When the neutral Ag_i defect in Au3Ag in Cmmm (periodic cell with 32 atoms) is calculated with r²SCAN, the largest shift of a host atom is 0.619 Å.
We ran r²SCAN on a neutral vanadium-on-Ti antisite defect in Ti2VC in P6_3/mmc (periodic cell with 32 atoms) (remark: doubtful: the cells may differ in a second way, such as a distortion that only some of them made, so their differences needn't come from the stated change) and found that its largest shift of a host atom is 0.189 Å.
When the neutral Ar_i defect in Ca4AuZn in P4/mmm (periodic cell with 24 atoms) is calculated with r²SCAN, the largest shift of a host atom is 0.577 Å.
We ran r²SCAN on a neutral Al interstitial in ScAl2 in Cmmm (72-atom cell) and found that its largest shift of a host atom is 0.901 Å.
We ran r²SCAN on the neutral C_i defect in Cr5B2Ge in I4/mcm (periodic cell with 32 atoms) and found that its largest shift of a host atom is 0.222 Å.
When the neutral Ba_i defect in BaSrCaFeO6 in F-43m (periodic cell with 30 atoms) is calculated with r²SCAN, the largest shift of a host atom is 1.428 Å.
When the neutral B_i defect in Pd3Cu13 in Amm2 (periodic cell with 32 atoms) is calculated with r²SCAN, the largest shift of a host atom is 0.158 Å.
When a neutral Ga interstitial in AuGa5Te8 in C2 (56-atom cell) is calculated with r²SCAN, the largest shift of a host atom is 0.251 Å.
When the neutral La_Ga defect in La2Ga2Sn in P4/mbm (periodic cell with 30 atoms) is calculated with r²SCAN, the largest shift of a host atom is 0.346 Å.
We ran r2SCAN+D3(BJ) on the neutral v_Al defect (4-fold site) in Al2NP in R3m (periodic cell with 52 atoms) and found that its largest shift of a host atom is 0.648 Å.
When the neutral As_N defect in In2Al2NAs3 in Amm2 (periodic cell with 32 atoms) is calculated with r²SCAN, the largest shift of a host atom is 0.512 Å.
When the neutral C_i defect in CaBi in P4/mmm (periodic cell with 32 atoms) is calculated with r²SCAN, the largest shift of a host atom is 0.149 Å.